{"formula": "Ta₄CP₂N", "sg": "P3̄m1", "xc": "HSE06 hybrid DFT", "calculated E_gap [eV]": 0.00}
{"formula": "Al₄In₂P₅As", "sg": "P3m1", "case": "with the lattice vectors of In₂Al₄P₅Sb", "xc": "DFT (PBEsol)", "calculated E_gap [eV]": 1.11}